Within hybrid DFT (HSE06), a Si_{Ga}-Li_{Ga} pair in wurtzite GaN (charge 0, spin 1/2, about Cs symmetry, nucleus: Ga with 4 N at 1.93 to 1.95 Å, 1.94 Å from the atom with the most spin) is found to have a ⁶⁹Ga quadrupole coupling constant of 14.1 MHz, an asymmetry parameter η of 0.07, a net unpaired spin inside the atomic Voronoi polyhedron of -0.004 electrons, a s contribution to the site's PAW-sphere spin magnetisation of -0.005 electrons, a l = 1 component of the spin population in the atom's PAW sphere of -0.010 electrons and a d-orbital spin population in the atom's PAW sphere of 0.009 electrons.
Within hybrid DFT (HSE06), a Zn_{Ga}-Si_{Ga} pair in β-Ga2O3 (space group C2/m) (charge +1, spin 1/2, on the Ga site with 4 O at a mean 1.84 Å and the Ga site with 4 O at a mean 1.84 Å, about C1 symmetry, nucleus: Ga with 4 O at 1.82 to 1.87 Å, 3.26 Å from the atom with the most spin) (remark: the sign means little, as η is near 1) is found to have a ⁶⁹Ga quadrupole coupling constant of 19.5 MHz and an asymmetry parameter η of 0.96.